Calculated properties

The Mo interstitial (Mo_{i}) in monoclinic HfO2 [P21/c, No. 14] (net spin 1 μB at charge +3 and 2 μB at charge +2, in a metastable form at charge +2) was studied in r2SCAN meta-GGA (remark: a lower electronic state was found; such values missed their lab check), where its structural relaxation energy of the q = +3 state from the atomic positions of the q = +2 state equals 1.40 eV, its Huang–Rhys factor in charge state +3, starting from the geometry of charge state +2 equals 43, its effective vibrational energy ħΩ of the charge +3 state along the +3/+2 configuration coordinate equals 28 meV, its structural relaxation energy of the q = +2 state from the atomic positions of the q = +3 state equals 1.23 eV, its Huang–Rhys factor in charge state +2, starting from the geometry of charge state +3 equals 52 and its effective vibrational energy ħΩ of the charge +2 state along the +3/+2 configuration coordinate equals 20 meV.